formula, symmetry, system, theory, remark, result
Mg-Sc-Cu compound Mg3Sc4Cu, P4/mmm, -, SevenNet-0 (machine-learned potential), doubtful: it relaxed to a cell whose proportions differ from the given one's by over 8%, cell volume per atom 21.7 Å³ per atom
rubidium gold chloride Rb3AuCl2, Immm, -, HSE06, -, E_f -1.43 eV per atom
La3Tl2Ga, P-3m1, -, r2SCAN, -, frequency of the lowest Γ-point optical mode (negative values denote imaginary frequencies) 46.18 cm⁻¹
SnTaS3Se, P3m1, -, r2SCAN+SOC, -, "near-Fermi-level density of states (DOS, window half-width ≈ 0.2 eV) 0.348 states/eV per atom"
NbP2, C2/m, +0.5% biaxial strain in the (001) plane, PBEsol, without LO-TO splitting, highest Γ-point phonon frequency 434 cm⁻¹
Ta2SnS4Se2, C2/m, -, rVV10, without LO-TO splitting, highest Γ-point phonon frequency 353 cm⁻¹
La2OCl, R-3m, -, LAK, -, "near-Fermi-level density of states (DOS, window half-width ≈ 0.2 eV) 0.703 states/eV per atom; ⟨v_F⟩ 3.544 10⁵ m/s"
W-Ru-Ir compound WRuIr2, I4/mmm, -, r2SCAN, -, in-plane ρ_0 × λ (⊥ c) 9.807 10⁻¹⁶ Ω m²; out-of-plane (c-axis) ρλ product 7.006 10⁻¹⁶ Ω m²
cesium rubidium palladium chloride CsRbPdCl4, Pmmm, -, WC, -, cell volume per atom 34.1 Å³ per atom
strontium gold copper silicide SrAuCuSi2, I-4m2, uniaxial [001] strain of +1.6%, PBEsol, -, "near-Fermi-level density of states (DOS, window half-width ≈ 0.2 eV) 0.308 states/eV per atom; energy difference ΔE with respect to the unstrained lattice 1.774 meV atom⁻¹; uniaxial stress σ (positive in tension) 1.981 GPa"
CoO, P42/mmc, on the lattice of CrO, PBEsol, -, calculated band-gap energy 0.00 eV
Mg-Au-Cu-Sn compound MgAuCuSn, F-43m, at the lattice parameters of MgNiCuSn, BEEF-vdW, -, "near-Fermi-level density of states (DOS, window half-width ≈ 0.2 eV) 0.261 states/eV per atom; ⟨v_F⟩ 9.999 10⁵ m/s"
VW3CN3, Pmm2, -, r2SCAN, -, E_f -0.54 eV per atom
strontium platinum phosphide SrPt3P, I4mm, at the lattice parameters of CaPt3P, HSE06, -, "near-Fermi-level density of states (DOS, window half-width ≈ 0.2 eV) 0.534 states/eV per atom"
AgNaSn2Br6, R3, -, r2SCAN, -, E_f -1.04 eV per atom
MgCd2Hg2Te5, R3m, "+2% biaxial strain in the (0001) plane, other dimensions held", r2SCAN, -, frequency of the lowest Γ-point optical mode (negative values denote imaginary frequencies) 17.19 cm⁻¹
Ba-Rh-In compound BaRh2In, R-3m, -, rev-vdW-DF2, -, cell volume per atom 25.6 Å³ per atom
CaB2SiS6, P1, -, r2SCAN+D4, -, m_e* 0.49 m_e
HfTi3Zn4, I4/mmm, -, r2SCAN, -, cell length a 5.852 angstrom; unit-cell edge length c 7.426 angstrom; density 7.622 g/cm3; average nearest-neighbor distance 2.780 angstrom
Sr2Li2HfSe5, C2/m, -1% biaxial strain in the (001) plane, BEEF-vdW, doubtful: the cell may not be fully relaxed, energy difference ΔE with respect to the unstrained lattice 1.636 meV atom⁻¹
In2AlN3, P-3m1, at 9 GPa, PET-OMat-S (machine-learned potential), -, cell volume per atom 11.0 Å³ per atom
RbCl2F, P4/mmm, +0.5% uniaxial strain along [100], SCAN, -, energy difference ΔE with respect to the unstrained lattice 0.007 meV atom⁻¹; uniaxial stress σ (positive in tension) 0.125 GPa
SnGeSSe3, P3m1, -, PET-OMat-S+D3(BJ) (machine-learned potential), -, compression modulus 42 GPa
cobalt chromium fluoride CoCrF6, R-3, at the lattice parameters of CoWF6, PBEsol, -, calculated band-gap energy 0.00 eV